Simulation summary

r2SCAN meta-GGA predicts that La5Mg2Ru3 (I2_13) has a states at the Fermi level of 0.41 per eV per atom.